ZnCuAg$_{2}$F$_{6}$ (P2$_{1}$/c, No. 14) by r2SCAN and HSE06 => high-frequency dielectric constant 2.71, ionic part of the relative permittivity 6.26, refractive index n 1.65, birefringence 0.033, reflectance R (hν < E$_{g}$) 0.060, optical polarizability 10.8 Å³ per formula unit
IrLaSr$_{2}$O$_{6}$ (R-3, No. 148) by DFT-r2SCAN => average vibrational frequency of the strontium atoms 117 cm-1, average vibrational frequency of the lanthanum atoms 144 cm-1, average vibrational frequency of the iridium atoms 196 cm-1, average vibrational frequency of the oxygen atoms 362 cm-1